r2SCAN + SOC predicts that C₁₂H₂₈Cs₂MgN₁₂O₂₂ in P-1 has a valence-band spin splitting of 0.00 meV, a VB spin-splitting coefficient α of 0.00 eV Å, a SOC-induced conduction-band spin splitting of 0.00 meV and a conduction band spin splitting parameter αc of 0.00 eV Å.

r2SCAN predicts that SrAu₄Te in F-43m has a solar absorptivity of the opaque material of 49 %, a luminous transmittance T_lum for a 10 nm thin film of 19 % and an average interband ε₂ between 800 and 2500 nm of 16.

r2SCAN+rVV10 predicts that Rb4ScNp3Te8 in R-3m has a net magnetization of 0.75 μ_B/atom.

r2SCAN gives Nb₆Sn₅ in Immm a distance between nearest niobium atoms of 2.72 Å, a distance between nearest tin atoms of 2.77 Å and a shortest Nb–Sn distance of 2.82 Å.